Calculated properties

compound; case; theory; remark; barrier along the proposed path, relative to the adsorbed reactant [eV]; highest energy on the proposed pathway, relative to the vapour-phase reactant [eV]
reaction Al(C2H5)2(dmap)* → Al(C2H5)2* + dmap* on Al/Cu-terminated η2-CuAl(001) (axes b < c < a); dmap: 1-dimethylamino-2-propoxide; RPBE//rev-vdW-DF2; no saddle was found on the path; 0.71; 0.42